## Ge7Si (Cmm2), -1% biaxial strain in the (001) plane
DFT (PBE) results
energy relative to the unstrained cell: 2.083 meV/atom
mean in-plane stress, positive in tension: -1.440 GPa

## Sn$_{3}$S$_{2}$Se (No. 164), +1% uniaxial strain parallel to [11-20]
PET-MAD-S 1.6 (machine-learned potential) results
energy relative to the unstrained cell: 0.439 meV/atom
uniaxial stress, positive in tension: 0.559 GPa